Ge5C [I-4m2] | OFR2 | average volume per atom: 18.6 Å3/atom
MgGa2Te3Se [P1] | r²SCAN | v<sub>L</sub> (polycrystal): 3.377 km s⁻¹ | transverse wave speed c<sub>T</sub> in a polycrystalline solid: 1.914 km s⁻¹ | Debye temperature derived from elastic moduli: 202.0 K